DFT results

Crystal; Symmetry; Theory; Result
LaYCuSi₃; Fmmm; r2SCAN; "shear modulus 72.6 GPa; Young's modulus 175 GPa; Poisson ratio 0.21; density 5.17 g/cm³; hydrostatic bulk modulus 97.7 GPa; universal anisotropy index 0.14"
RbKSc2Br8; R-3; r2SCAN+rVV10; "energy above hull 114 meV/atom; cohesive energy 3.71 eV/atom; density 3.25 g/cm³"